Simulation summary

1. OH-terminated α-cristobalite SiO2(101), 4.9 single SiOH/nm², reaction O-AlMe2* + N2O → O-AlMe(OMe)* + N2 (oxidant's insertion; following O-H* + AlMe3 → O-AlMe2* + CH4; the grafted Al is bonded to one O and one OH of the surface), surface cell area 1.63 nm²: transition-state theory on RPBE//r2SCAN+rVV10 (remark: not checked against measurements) lg(r/s⁻¹) per free surface site, gas → TS, 1 Torr, 100 °C -21.6, lg(r/s⁻¹) per free surface site, gas → TS, 1 Torr, 200 °C -16.3, lg(r/s⁻¹) per free surface site, gas → TS, 1 Torr, 300 °C -12.8, lg(r/s⁻¹) per free surface site, gas → TS, 1 Torr, 400 °C -10.4
2. Ge(111) with a single chlorine atom chemisorbed on each first-layer germanium atom, etch step (*Ge)3GeCl + HF(g) → (*Ge)3GeF + HCl(g) (HF replacing Cl), 1.25 nm² supercell: transition-state theory on RPBE//r2SCAN+rVV10 (remark: r2SCAN+rVV10 missed its lab check on barriers) common logarithm of the rate in s⁻¹ per empty site for crossing the barrier from the gas at 1 Torr and 25 °C -20.5, common logarithm of the rate in s⁻¹ per empty site for crossing the barrier from the gas at 1 Torr and 250 °C -10.6, common logarithm of the rate in s⁻¹ per empty site for crossing the barrier from the gas at 1 Torr and 600 °C -5.2
3. chlorine-covered silicon (001)-2×1 surface with its in-plane lattice parameter changed by +1.5%, reaction SiH4(g) + Cl* → H* + SiH3Cl(g) (exchange with a surface group; the two bonds swap partners) at a surface Si atom, surface cell area 2.44 nm²: transition-state theory on rev-vdW-DF2//r2SCAN+rVV10 (remark: not checked against measurements) lg(r/s⁻¹) per free surface site, gas → TS, 1 Torr, 400 °C -7.4, lg(r/s⁻¹) per free surface site, gas → TS, 1 Torr, 600 °C -4.9, lg(r/s⁻¹) per free surface site, gas → TS, 1 Torr, 800 °C -3.4, lg(r/s⁻¹) per free surface site, gas → TS, 1 Torr, 1000 °C -2.3
4. β-Si3N4(0001) with a mixed termination of 6.0 OH nm⁻² and 6.0 NH nm⁻², etch step (*N)2(*NH)Si(OH) + HF(g) → (*N)(*NH)SiF(OH) + *NH (HF breaking the Si-N back bond (to *N)), 1.50 nm² supercell: transition-state theory on HSE06-D3(BJ)//r2SCAN+rVV10 with a CCSD(T) cluster correction (remark: r2SCAN+rVV10 missed its lab check on barriers; the surface is metastable, as it has a lower form) common logarithm of the rate in s⁻¹ per empty site for crossing the barrier from the gas at 1 Torr and 25 °C -14.4, common logarithm of the rate in s⁻¹ per empty site for crossing the barrier from the gas at 1 Torr and 250 °C -7.3, common logarithm of the rate in s⁻¹ per empty site for crossing the barrier from the gas at 1 Torr and 600 °C -3.5, log10(k/s⁻¹) for barrier crossing from the adsorbed state at 25 °C -10.8, log10(k/s⁻¹) for barrier crossing from the adsorbed state at 250 °C -1.0, log10(k/s⁻¹) for barrier crossing from the adsorbed state at 600 °C 4.1
5. Si0.5Ge0.5(100), with OH on each dimer's Si and H on its Ge, on alternate sides of the row, reaction O-H* + MoO2Cl2 → O-MoO2Cl* + HCl (first ligand exchange), surface cell area 1.22 nm²: transition-state theory on r2SCAN+rVV10 (remark: this method missed its lab check on barriers; one random arrangement of the alloy) lg(r/s⁻¹) per free surface site, gas → TS, 1 Torr, 100 °C 4.2, lg(r/s⁻¹) per free surface site, gas → TS, 1 Torr, 200 °C 3.4, lg(r/s⁻¹) per free surface site, gas → TS, 1 Torr, 300 °C 2.8, lg(r/s⁻¹) per free surface site, gas → TS, 1 Torr, 400 °C 2.5, log10(k/s⁻¹) from the adsorbed state at 100 °C 5.7, log10(k/s⁻¹) from the adsorbed state at 200 °C 7.1
6. Cl-covered Si0.75Ge0.25(001)-2×1, strained to the lattice of Si (−1.0%), reaction SiH4(g) + Cl* → H* + SiH3Cl(g) (exchange with a surface group; the two bonds swap partners) at a surface Si atom, 2.36 nm² cell: transition-state theory on ωB97M-V//r2SCAN+rVV10 (remark: not checked against measurements; one random arrangement of the alloy) lg(r/s⁻¹) per free surface site, gas → TS, 1 Torr, 400 °C -8.7, lg(r/s⁻¹) per free surface site, gas → TS, 1 Torr, 600 °C -6.0, lg(r/s⁻¹) per free surface site, gas → TS, 1 Torr, 800 °C -4.2, lg(r/s⁻¹) per free surface site, gas → TS, 1 Torr, 1000 °C -3.0
7. H-covered (11-20) face of 4H-SiC, reaction SiHCl(g) + H* → SiH2Cl* (insertion in a surface bond) at a surface Si atom, surface cell area 1.07 nm²: transition-state theory on HSE06-D3(BJ)//r2SCAN+rVV10 (remark: not checked against measurements) lg(r/s⁻¹) per free surface site, gas → TS, 1 Torr, 1100 °C 3.6, lg(r/s⁻¹) per free surface site, gas → TS, 1 Torr, 1350 °C 3.4, lg(r/s⁻¹) per free surface site, gas → TS, 1 Torr, 1600 °C 3.2, log10(k/s⁻¹) from the adsorbed state at 1100 °C 11.1, log10(k/s⁻¹) from the adsorbed state at 1350 °C 11.3, log10(k/s⁻¹) from the adsorbed state at 1600 °C 11.4